DFT results

Q: What does r2SCAN+SOC give for Pd3Ag2 (P4/mmm) ((001) plane strained biaxially by +1%)?
A: The calculated energy gap is 0.00 eV.

Q: What does AM05 give for V2CoNiSi2 (P-4m2) (remark: doubtful: it includes the strain energy of another functional's geometry)?
A: The formation enthalpy is -0.47 eV/atom.

Q: What does DFT (LDA) give for IrCoNi2Al4 (I4mm)?
A: The DOS within ~0.2 eV of EF is 0.508 states/eV per atom.

Task: estimate the hybrid DFT (HSE06) result for KBe2F5 (C2) (-1% uniaxial strain along [001]).
Answer: V/N 13.7 Å3/atom

Q: What does DFT-PBEsol give for Pt2Ni3B2 (C2/m) (P = 1.5 GPa)?
A: The V/N is 10.3 Å3/atom.

Task: estimate the optB88-vdW result for La3Pd4Hg4 (Immm).
Answer: calculated energy gap 0.00 eV

Q: What does DFT (LDA) give for Ba2SrCaS4 (Imma) (remark: doubtful: it includes the strain energy of another functional's geometry)?
A: The formation enthalpy is -2.43 eV/atom.

Task: estimate the hybrid DFT (HSE06) result for SrGaTaO5 (C2/c) (-1.5% uniaxial strain along [010]).
Answer: d_max from Ga to its first coordination shell 1.840 angstrom and ⟨ε⊥⟩ 0.469 %

Task: estimate the HSE12s result for RbAmO2F2 (R-3m) (+2.25% biaxial strain in the (11-20) plane).
Answer: magnetic moment 0.67 μ_B/atom

Q: What does DFT-PBEsol give for AgMnF3 (Pm-3m) (remark: without LO-TO splitting)?
A: The highest Γ-point phonon frequency is 452 cm⁻¹.

Q: What does DFT-PBEsol give for Sr2Ca2MgCdP4 (Cm) (ε = +2% along [100], all other strain components zero)?
A: The strain energy is 2.566 meV per atom and the uniaxial stress (tension positive) is 1.792 GPa.

Q: What does hybrid DFT (HSE06) give for BaLaFeTaO6 (I-4) (-0.8% uniaxial strain along [100])?
A: The largest local magnetic moment (spin contribution) is 3.661 Bohr magnetons.

Task: estimate the AM05 result for Y3PSb2 (P-3m1) ((0001) plane strained biaxially by -0.75%).
Answer: DOS within ~0.2 eV of EF 0.199 states/eV per atom, strain energy 1.071 meV per atom and average in-plane stress (tensile positive) -0.821 GPa

Task: estimate the DFT-PBEsol result for AuIn (P4/mmm).
Answer: DOS within ~0.2 eV of EF 0.371 states/eV per atom and average Fermi velocity 11.45 10⁵ m/s

Q: What does rev-vdW-DF2 give for W3S2Se2Te2 (P3m1) (at 1.5 GPa)?
A: The hole effective mass (harmonic mean over directions) is 0.965 mₑ.

Q: What does PET-MAD-S 1.6 (machine-learned potential) give for Zr2Sn (Pnma)?
A: The formation enthalpy is -0.54 eV/atom.